Compound; Symmetry; System; Method; Remark; Result
ordered Hf0.5Zr0.5O2; Pc; vacancy–Y defect pair (Vac_O–Y_Zr), O position, neighbour shell 1 Hf + 2 Zr averaging 2.11 Å, spin moment 0 μB at q = +1, 1 μB at q = 0; HSE06; "the host also self-traps holes; such energies were too low in their lab check"; "vertical emission energy if radiative (hole capture at charge 0) 2.73 eV; vertical photoionization energy (hole release from charge +1) 5.07 eV"
amorphous indium gallium zinc oxide with an atomic ratio of In:Ga:Zn = 1:3:6; -; "Zn atom (bonded to 4 O; 3.39 Å from the defect) (the higher in shift of 2 such) at an O vacancy holding one H (charge -1; as H on metal; the missing O was bonded to 1 Ga and 2 Zn; nearest metals Ga at 1.8 Å, Zn at 1.9 Å, Zn at 2.5 Å, Ga at 2.9 Å and Zn at 3.4 Å)"; r²SCAN; "not checked against measurements; a learned potential made the glass; it may ionize in a larger cell; metals trap two of the electrons, and in HSE06 such forms are almost never as stable as charge +1; without the cell's charged background, about 0.2 eV higher per unit of positive charge; with the core hole its sign may differ"; "initial-state Zn 1s binding-energy shift (relative to its element's mean in the defect-free film) 0.44 eV; initial-state Zn 1s binding-energy shift (relative to the same atom without the defect) 0.15 eV"